{"formula": "Ru", "sg": "Fm-3m", "xc": "AM05", "DOS near EF (about ±0.2 eV) [states/eV per atom]": 1.025, "mean Fermi velocity ⟨vF⟩ [10⁵ m/s]": 7.091, "arithmetic mean of the Voigt and Reuss shear moduli [GPa]": 203.5, "modulus of elasticity (Hill average) [GPa]": 510.6, "c11 [GPa]": 522.6, "c12 [GPa]": 258.8, "experiment": "Ru (P63/mmc): Young's modulus 414 GPa (static); Ru (hcp, P63/mmc): shear modulus 173 GPa"}
{"formula": "NaCuHg", "sg": "P-6m2", "xc": "DFT (PBE)", "remark": "doubtful", "DOS near EF (about ±0.2 eV) [states/eV per atom]": 0.287, "mean Fermi velocity ⟨vF⟩ [10⁵ m/s]": 9.751}
{"formula": "Cr2Tl", "sg": "I4/mmm, #139", "case": "+3% biaxial (001) strain at constant perpendicular cell length", "xc": "DFT-LDA", "DOS near EF (about ±0.2 eV) [states/eV per atom]": 1.047, "mean Fermi velocity ⟨vF⟩ [10⁵ m/s]": 2.771}
{"formula": "GeLaLiP2", "sg": "Pmmm, #47", "xc": "LDA (VWN)", "DOS near EF (about ±0.2 eV) [states/eV per atom]": 0.302}
{"formula": "TiSi2-type Ge2Ti", "case": "shear strain of +1.8% between the [010] and [001] directions", "xc": "DFT (PBEsol)", "DOS near EF (about ±0.2 eV) [states/eV per atom]": 0.357, "elastic strain energy [meV atom⁻¹]": 0.989, "shear stress component [GPa]": 1.139}
{"formula": "CuZr", "sg": "Cm, #8", "case": "uniaxially strained by +1.6% along [100]", "xc": "DFT (PBEsol)", "DOS near EF (about ±0.2 eV) [states/eV per atom]": 0.988, "elastic strain energy [meV atom⁻¹]": 0.880, "uniaxial stress σ (positive in tension) [GPa]": 1.093}
{"formula": "AuCuPd2Sn2", "sg": "P-3m1, #164", "case": "at a pressure of 10 GPa", "xc": "DFT (PBE)", "DOS near EF (about ±0.2 eV) [states/eV per atom]": 0.255}
{"formula": "SrCaTa2O6", "sg": "Imm2", "xc": "DFT (PBEsol)", "DOS near EF (about ±0.2 eV) [states/eV per atom]": 0.272}
{"formula": "Ag2Zr", "sg": "I4/mmm, #139", "xc": "SCAN", "DOS near EF (about ±0.2 eV) [states/eV per atom]": 0.506, "mean Fermi velocity ⟨vF⟩ [10⁵ m/s]": 2.591}
{"formula": "MoS2Se2Ta", "case": "free-standing 2D crystal, in-plane strain: +2%, biaxial", "xc": "r2SCAN meta-GGA", "DOS near EF (about ±0.2 eV) [states/eV per atom]": 0.344}
{"formula": "BiS2", "sg": "P-3m1, #164", "xc": "r2SCAN+D3(BJ)", "DOS near EF (about ±0.2 eV) [states/eV per atom]": 0.724, "mean Fermi velocity ⟨vF⟩ [10⁵ m/s]": 4.919, "energy difference ΔE with respect to the C2/m phase [meV atom⁻¹]": 282.6}
{"formula": "NbO6Sr2Ti", "sg": "P4/mmm, #123", "xc": "DFT (PBE)", "DOS near EF (about ±0.2 eV) [states/eV per atom]": 0.183}
{"formula": "Br2MoP2W", "sg": "P-6m2, #187", "xc": "DFT-LDA", "DOS near EF (about ±0.2 eV) [states/eV per atom]": 0.963}
{"formula": "Ni", "sg": "Im-3m, #229", "xc": "DFT (PBE)", "DOS near EF (about ±0.2 eV) [states/eV per atom]": 1.641, "mean Fermi velocity ⟨vF⟩ [10⁵ m/s]": 2.681, "spin polarization near EF [%]": -68.69, "highest spin magnetic moment among all atomic sites [μB]": 0.577, "structural energy difference ΔE relative to the fcc phase [meV atom⁻¹]": 93.86, "experiment": "Ni (fcc, Fm-3m): ordered moment 0.6 μB (for Ni, 0 K, neutron diffraction)"}
{"formula": "CuInO2", "sg": "P4mm, #99", "case": "at a pressure of 4 GPa", "xc": "DFT (PBE)", "DOS near EF (about ±0.2 eV) [states/eV per atom]": 0.296, "mean Fermi velocity ⟨vF⟩ [10⁵ m/s]": 5.628}
{"formula": "AsIn", "sg": "P4/nmm, #129", "xc": "r2SCAN+rVV10", "remark": "doubtful", "DOS near EF (about ±0.2 eV) [states/eV per atom]": 0.208, "mean Fermi velocity ⟨vF⟩ [10⁵ m/s]": 4.303}
{"formula": "hexagonal FeTe", "case": "uniaxially strained by -1% along [0001]", "xc": "DFT (PBEsol)", "DOS near EF (about ±0.2 eV) [states/eV per atom]": 0.818, "mean Fermi velocity ⟨vF⟩ [10⁵ m/s]": 3.546, "spin polarization near EF [%]": -8.50, "highest spin magnetic moment among all atomic sites [μB]": 1.510, "elastic strain energy [meV atom⁻¹]": 1.000, "uniaxial stress σ (positive in tension) [GPa]": -1.907, "experiment": "unstrained FeTe (P4/nmm): ordered moment 2 μB (for Fe)"}
{"formula": "Mo3N4Ti", "sg": "P2/m, #10", "case": "+1.6% biaxial (001) strain at constant perpendicular cell length", "xc": "optB88-vdW", "DOS near EF (about ±0.2 eV) [states/eV per atom]": 0.454}
{"formula": "AsPtSr", "sg": "P6_3/mmc, #194", "xc": "r2SCAN meta-GGA", "DOS near EF (about ±0.2 eV) [states/eV per atom]": 0.578}
{"formula": "Bi2Ni3Sn2", "sg": "C2/m, #12", "case": "+4.5% (001) biaxial strain", "xc": "WC", "remark": "doubtful: this method may have relaxed the cell to another structure than the given one", "DOS near EF (about ±0.2 eV) [states/eV per atom]": 0.472, "elastic strain energy [meV atom⁻¹]": 19.62, "avg. in-plane stress (+ = tension) [GPa]": 4.575}
{"formula": "MoN2Zr", "sg": "P-6m2, #187", "case": "in the unit cell of HfZrN2", "xc": "DFT (PBEsol)", "DOS near EF (about ±0.2 eV) [states/eV per atom]": 0.705}
{"formula": "Al8BaCa", "sg": "Cmmm, #65", "xc": "DFT (PBEsol)", "DOS near EF (about ±0.2 eV) [states/eV per atom]": 0.269}
{"formula": "Cu3Ni", "sg": "Cmmm, #65", "xc": "SCAN", "DOS near EF (about ±0.2 eV) [states/eV per atom]": 0.487, "mean Fermi velocity ⟨vF⟩ [10⁵ m/s]": 5.749}
{"formula": "Li4NiHg2Sn", "sg": "R3m", "xc": "LAK", "DOS near EF (about ±0.2 eV) [states/eV per atom]": 0.315}